{"formula": "V2W", "sg": "Fd-3m", "xc": "r2SCAN+rVV10", "average DOS within approximately ±0.4 eV of the Fermi level [states/eV per atom]": 0.604}
{"formula": "Ta4TiVO12", "sg": "Cm", "xc": "r2SCAN meta-GGA", "average DOS within approximately ±0.4 eV of the Fermi level [states/eV per atom]": 0.275, "spin polarization near the Fermi level [%]": 33.91, "largest single-site spin moment (m_max) [Bohr magnetons]": 2.395, "mixing energy relative to Ta2TiO6 and Ta2VO6 in the Cm structure [meV per atom]": -1.445}
{"formula": "YScAgCu", "sg": "P4mm", "xc": "DFT-LDA", "average DOS within approximately ±0.4 eV of the Fermi level [states/eV per atom]": 0.868}
{"formula": "Ca3LaSn12", "sg": "P4/mmm", "case": "neutral lanthanum-on-calcium antisite defect (LaCa) (site 1 of 2), 32-atom cell", "xc": "vdW-DF2", "average DOS within approximately ±0.4 eV of the Fermi level [states/eV per atom]": 0.479}
{"formula": "NiAgCu3", "sg": "Cm", "xc": "mBEEF", "average DOS within approximately ±0.4 eV of the Fermi level [states/eV per atom]": 0.488, "spin polarization near the Fermi level [%]": -34.38, "largest single-site spin moment (m_max) [Bohr magnetons]": 0.548}
{"formula": "TaW7", "sg": "Pm-3", "case": "substitutional manganese on the tungsten site (MnW) (14-fold site), 7.14% Mn", "xc": "vdW-DF-cx", "average DOS within approximately ±0.4 eV of the Fermi level [states/eV per atom]": 0.581}
{"formula": "Hf2Ge", "sg": "I4/mcm", "xc": "r2SCAN meta-GGA", "average DOS within approximately ±0.4 eV of the Fermi level [states/eV per atom]": 0.382}
{"formula": "Sc2C", "sg": "P-3m1", "case": "Re substituting for Sc, 1 in 18", "xc": "vdW-DF2", "average DOS within approximately ±0.4 eV of the Fermi level [states/eV per atom]": 0.946}
{"formula": "NiAu3", "sg": "C2/m", "case": "substitutional manganese on the nickel site (MnNi), 1 in 8", "xc": "BEEF-vdW", "average DOS within approximately ±0.4 eV of the Fermi level [states/eV per atom]": 0.650, "spin polarization near the Fermi level [%]": -3.68, "net spin magnetization integrated over the cell [Bohr magnetons]": 4.274, "largest single-site spin moment (m_max) [Bohr magnetons]": 4.058}
{"formula": "Ca3PdIn3Ge2", "sg": "P31m", "xc": "HSE06 hybrid DFT", "remark": "doubtful: the k-mesh, or the interpolation on it, may be too coarse", "average DOS within approximately ±0.4 eV of the Fermi level [states/eV per atom]": 0.257}
{"formula": "Ag3AsSe4", "sg": "P-43m", "xc": "optB86b-vdW", "average DOS within approximately ±0.4 eV of the Fermi level [states/eV per atom]": 0.433}
{"formula": "AgCd2GaO4", "sg": "I-42m", "case": "substitutional chlorine on the oxygen site (ClO), 1 in 16", "xc": "DFT-LDA", "average DOS within approximately ±0.4 eV of the Fermi level [states/eV per atom]": 0.053}